{"compound": "splitting of surface-bound HI into adsorbed hydrogen and iodine atoms on Al/Co-terminated CoAl(110)", "method": "harmonic transition-state theory on r2SCAN+rVV10//rev-vdW-DF2", "remark": "the same calculation in rev-vdW-DF2 missed its lab check on barriers; the saddle is mainly another motion than the bond's breaking; the slab's lower magnetic state isn't used", "200 °C forward rate constant, log10(k/s⁻¹)": 12.2, "300 °C forward rate constant, log10(k/s⁻¹)": 12.2, "400 °C forward rate constant, log10(k/s⁻¹)": 12.3, "log10 of the reverse reaction rate per site in s⁻¹ at unit coverages and 300 °C": -9.0, "log10 of the probability of reaction per surface impingement from the gas at 300 °C": 0.0}
{"compound": "β-gallium sesquioxide", "space_group": "C2/m", "system": "Hᵢ-Li_{Ga} complex, charge +1, at a 4-fold site of Ga, Cs symmetry, local vibrational mode: the 2nd highest of 2 found about its light atoms, a bend or wag of H across its bond to O", "method": "r2SCAN meta-GGA", "remark": "further local modes may be missing", "KE(defect H)/KE(mode)": 0.89, "squared amplitude of the normalized mass-weighted eigenvector on a Li atom close to the defect": 0.04}
{"compound": "isolated neutral Ge–Bi atom pair", "system": "lowest-lying state found, measured from the free-atom dissociation limit", "method": "scalar-relativistic LDA", "remark": "not checked against measurements; lacks spin-orbit coupling, which matters here", "interaction energy at a separation of 1.8 Å [eV]": 2.760, "interaction energy at a separation of 2 Å [eV]": -1.506, "interaction energy at a separation of 2.2 Å [eV]": -3.096}
{"compound": "gas-phase dissociative ionization e⁻ + WCp → W + Cp⁺ + 2 e⁻", "method": "ωB97M-V//ωB97X-D3(BJ)", "remark": "not checked against measurements; a ground state's spin is unsure; a structure keeps a stray imaginary mode", "thermochemical reaction threshold ΔE(0 K) [eV]": 11.70}
{"compound": "amorphous oxide with a metal composition of In:Ga:Zn = 2:2:1", "system": "O atom (bonded to 3 In and 1 Zn; 3.38 Å from the defect) at interstitial H (charge -1; as a hydroxyl; nearest metals In at 2.5 Å, In at 2.7 Å, Ga at 2.8 Å, In at 2.8 Å and In at 2.9 Å)", "method": "r2SCAN meta-GGA", "remark": "not checked against measurements; a learned potential made the glass; metals trap two of the electrons, and in HSE06 such forms are almost never as stable as charge +1; without the cell's charged background, about 0.2 eV higher per unit of positive charge; with the core hole its sign may differ", "initial-state chemical shift of the O 1s binding energy from its mean in the defect-free film [eV]": 0.58, "initial-state chemical shift of the O 1s XPS binding energy from the same atom's defect-free value [eV]": 0.12}
{"compound": "amorphous SiO2 with 4.1 OH per nm²", "system": "reaction [C11H19O2]* + HfCp(NMe2)3 → NMe2* + [C11H19O2]Hf(C5H5)(NMe2)2* (HfCp(NMe2)3 = (cyclopentadienyl)tris(dimethylamido)hafnium) at a full inhibitor layer of 2,2,6,6-tetramethyl-3,5-heptanedione (enol) (bound by Hthd + OH* → C11H19O2* + H2O; 1.4 per nm²), less one molecule per cell,, 1.45 nm² cell", "method": "r2SCAN+rVV10", "remark": "an unconfirmed saddle; one patch of a glass that a learned potential made; the slab has a lower form", "Hf–O distance between the reacting atoms in the transition state [Å]": 2.42, "N–Si distance between the reacting atoms in the transition state [Å]": 1.92, "Hf–N distance between the reacting atoms in the transition state [Å]": 2.46, "O–Si distance between the reacting atoms in the transition state [Å]": 2.21}
{"compound": "the gas-phase reaction Ba(iPrCp)2 → Ba(iPrCp) + iPrCp", "method": "a collision-limit estimate on r2SCAN-D4//PBE0-D3(BJ)", "remark": "not checked against measurements", "common logarithm of an upper bound on the high-pressure-limit rate constant in s⁻¹ at 200 °C": -18.5, "common logarithm of an upper bound on the high-pressure-limit rate constant in s⁻¹ at 300 °C": -11.6, "common logarithm of an upper bound on the high-pressure-limit rate constant in s⁻¹ at 400 °C": -6.7}
{"compound": "lone Au ad-atom directly on GaN(101̄0), with no layer in between", "method": "transition-state theory on r2SCAN+rVV10", "remark": "this method missed its lab check on barriers", "adatom hop rate per path along the easy diffusion direction at 25 °C [s⁻¹]": 29000, "adatom hop rate per path along the easy diffusion direction at 100 °C [s⁻¹]": 1.3e+06, "adatom hop rate per path along the easy diffusion direction at 250 °C [s⁻¹]": 1e+08, "adatom hop rate per path along the easy diffusion direction at 400 °C [s⁻¹]": 1.1e+09}
{"compound": "second transition structure in the reaction where H₃PO₄ cleaves the Si–N bond of Si(NHSiH₃)(NH₂)₂–NH₂ (a molecular model of silicon nitride) in water", "system": "3 further explicit waters, etchant at 1 mol/L, associative path; at this point: 2 H transfers", "method": "ωB97M-V/SMD//B3LYP-D4", "Wiberg bond index of the Si–N bond to the leaving group": 0.45, "IAO atomic charge at the Si centre [e]": 1.72, "IAO charge on the leaving N [e]": -0.77}
{"compound": "gaseous WF2Cl", "system": "name: chlorodifluorotungsten", "method": "B2GP-PLYP-D3(BJ)//ωB97X-D3(BJ)", "remark": "not checked against measurements", "IP_vert [eV]": 8.73, "EA_v [eV]": 1.31, "adiabatic electron affinity [eV]": 1.35, "first VDE of the corresponding monoanion [eV]": 1.44}
{"compound": "β-Si3N4(0001) with 6.0 F and 6.0 NH per nm²", "system": "recoil ejection of N from the surface, PKA: N with 3 N–Si bonds to the surface, depth from topmost atom: 1.13 Å, direction: outward normal, cell: 1.50 nm², temperature: 0 K", "method": "HSE06 on r2SCAN geometries", "remark": "not checked against measurements", "rigid dissociation energy for loss of neutral N (no atoms relaxed) [eV]": 11.72}
{"compound": "bare (110)-oriented tungsten surface", "system": "ordered monolayer of the alcohol C8H18O (R-OH → RO* + ½ H2, R = octyl), molecules packed at 4.72 per nm², 1 to a cell", "method": "optB88-vdW on rev-vdW-DF2 geometries", "remark": "not checked against measurements", "grafting energy per molecule from the vapour onto the ungrafted surface (favourable when negative) [eV]": -2.41}
{"compound": "gas-phase reaction Mo(CO)5 + SiH3OH → MoH(OSiH3)(CO)5", "system": "second reactant: a molecular model of a lone silanol, in its smallest model; surface modeled: silica", "method": "transition-state theory with Eckart tunneling on r2SCAN-D4//ωB97X-D3(BJ)", "remark": "not checked against measurements", "log10 rate constant (cm3 molecule-1 s-1, 100 °C, high-P limit)": -24.7, "log10 rate constant (cm3 molecule-1 s-1, 200 °C, high-P limit)": -22.6, "log10 rate constant (cm3 molecule-1 s-1, 300 °C, high-P limit)": -21.1, "log10 rate constant (cm3 molecule-1 s-1, 400 °C, high-P limit)": -20.0}
{"compound": "the aqueous oxidation of the Si-Ge bond of SiH(GeH3)(OH)-GeH3 (a cluster model of SiGe) by H2O2", "system": "3 further explicit waters, etchant at 1 mol/L, multistep oxidation", "method": "ωB97M-V/SMD//B3LYP-D4", "remark": "this method missed its lab check", "electronic complexation energy (reactant complex minus separated reactants) [kJ mol⁻¹]": -37.7, "electronic energy of TS1 (Si–O bond formation and H transfer) relative to the separated reactants [kJ mol⁻¹]": 18.1, "electronic energy change from the separated reactants to the first intermediate (adduct) [kJ mol⁻¹]": 17.0, "TS2 electronic energy (H transfer, vs. free reactants) [kJ mol⁻¹]": 37.0, "electronic energy of the second intermediate (adduct) relative to the isolated reactants [kJ mol⁻¹]": -10.5, "electronic energy of the third transition state relative to the separated reactants (Ge-O forms, Si-Ge breaks, O-O breaks and H transfer) [kJ/mol]": 36.7}
{"compound": "Ru (0001), bare", "system": "reaction Hf(NEtMe)4 → Hf(NEtMe)3* + NEtMe* (Hf(NEtMe)4 = tetrakis(ethylmethylamido)hafnium) at a full inhibitor layer of butanal (bound by butanal → C4H7O* + ½ H2; 3.8 per nm²), less one molecule per cell,, 1.57 nm² supercell, gas pressure 10 Pa", "method": "transition-state theory on rev-vdW-DF2//r2SCAN+rVV10", "remark": "not checked against measurements; with estimated vibrations", "base-10 logarithm of the unimolecular rate constant from the adsorbed state in s⁻¹ at 250 °C": -4.4}
{"compound": "isolated neutral Na–Br atom pair", "system": "lowest-energy electronic solution found, head-on encounter, energy as E_CM", "method": "scalar-relativistic MP2", "remark": "not checked against measurements", "turning-point distance for a collision energy of 1 eV [Å]": 1.745, "turning-point distance for a collision energy of 3 eV [Å]": 1.661, "turning-point distance for a collision energy of 10 eV [Å]": 1.472, "turning-point distance for a collision energy of 30 eV [Å]": 1.200, "turning-point distance for a collision energy of 100 eV [Å]": 0.901, "turning-point distance for a collision energy of 300 eV [Å]": 0.682}
{"compound": "OH-terminated 4H-SiC(0001) (one OH per surface Si atom)", "system": "reaction Mo(CO)6 → Mo(CO)5* + CO, cell footprint 0.98 nm²", "method": "optB88-vdW//r2SCAN+rVV10", "remark": "r2SCAN+rVV10 missed its lab check on barriers; on the hexagonally stacked one of this polytype's two terraces", "reaction barrier from the adsorbed state [eV]": 1.43, "E_TS relative to the separated reactants [eV]": 0.93}
{"compound": "an isolated pair of neutral Ar and Ru atoms", "system": "lowest electronic state found, relative to the separate atoms", "method": "scalar-relativistic r2SCAN", "remark": "not checked against measurements", "interaction energy at a separation of 2 Å [eV]": 1.973, "interaction energy at a separation of 2.2 Å [eV]": 1.104, "interaction energy at a separation of 2.4 Å [eV]": 0.517, "interaction energy at a separation of 2.6 Å [eV]": 0.246, "interaction energy at a separation of 2.8 Å [eV]": 0.116, "interaction energy at a separation of 3 Å [eV]": 0.050}
{"compound": "SiCl₃F* on the Si-terminated RhSi(011) surface (MnP structure type, axes b < a < c)", "method": "detailed balance with unit sticking on rev-vdW-DF2", "remark": "this method missed its lab check on binding energies", "desorption rate constant at 200 °C, log10(k/s⁻¹)": 12.2, "desorption rate constant at 300 °C, log10(k/s⁻¹)": 12.8, "desorption rate constant at 400 °C, log10(k/s⁻¹)": 13.2}
{"compound": "MoI₂* on O-precovered Mo(110), 6.2 O nm⁻²", "system": "1.12 nm² of surface per periodic cell", "method": "rev-vdW-DF2", "remark": "this method missed its lab check on clean surfaces; the layer rearranges into a higher form than its reference, and a lower one may exist; a bond is so stretched that an adsorbate may be little more than its pieces; an adsorbed state may be short-lived", "adsorption energy difference from the bare surface (positive if weaker) [eV]": 1.20}
{"compound": "(O₂)_i in amorphous In–Ga–Zn–O (In:Ga:Zn = 5:1:6)", "system": "at a site beside a void where it rests at charge 0 as a triplet O2 molecule, with O bonded to Zn at 2.41 Å, and O bonded to Zn at 2.44 Å, Zn at 2.47 Å", "method": "r2SCAN meta-GGA", "remark": "a learned potential made the glass; not checked against measurements, and a related check on crystals missed; one site in one model; in a larger cell the conduction band may take its electrons", "(0/-2) charge transition level below the CBM [eV]": 0.15, "(-1/-2) charge transition level below the CBM [eV]": -0.03}
{"compound": "amorphous carbon-doped silicon oxide (SiCOH) with a methyl/Si molar ratio of two thirds (represented by Si₂₇C₁₈O₄₅H₅₄)", "system": "reaction Si-O + H2S → Si-SH + H-O of one molecule with one Si-O bond, one representative site, d(Si–O) = 1.62 Å, ∠Si–O–Si = 150°, attacked Si bound to 3 O + 1 C, leaving O to 2 Si", "method": "r2SCAN+rVV10", "remark": "the glass is a bond-switching model; rough, as the saddle's unstable mode wasn't resolved", "ZPE of the transition state minus that of the free gas and the empty glass [eV]": 0.12}
{"compound": "amorphous HfO2 on amorphous SiO2", "system": "Hf atom (bonded to 1 H at 1.80 Å and 5 O at 2.05 to 2.31 Å; bonded to the added H; 1.0 Å into the amorphous HfO2 from the interface) at interstitial H (charge -1; 0.5 Å into the amorphous SiO2 from the interface) in a stack", "method": "PBEsol ΔSCF on HSE06 geometries", "remark": "atoms' shifts narrowly missed their lab check; one small model of the interface; includes a wider rearrangement of the stack; the frozen core made Hf's shifts 21% too large in test molecules", "hafnium 4f binding energy minus its average over the interior of the amorphous HfO₂ lacking the defect [eV]": -0.20, "Hf 4f initial-state shift with respect to the average binding energy in the interior of the amorphous HfO₂ without the defect [eV]": -0.29, "ΔBE(Hf 4f), final-state component, w.r.t. avg. BE inside defect-free a-HfO₂ [eV]": 0.09}
{"compound": "amorphous InGaZnO4 of low density (4.75 g/cm³)", "system": "Zn atom (bonded to 4 O; 3.93 Å from the defect) at an O vacancy holding two H (charge 0; as two H on metals; the missing O was bonded to 2 In, 1 Ga and 1 Zn; nearest metals Zn at 2.0 Å, Ga at 2.4 Å, In at 2.5 Å, In at 2.5 Å and Ga at 3.3 Å)", "method": "LAK on r2SCAN geometries", "remark": "such values missed their lab check; a learned potential made the glass; the sign means little, as η is near 1", "⁶⁷Zn quadrupolar coupling constant C_Q [MHz]": -5.7}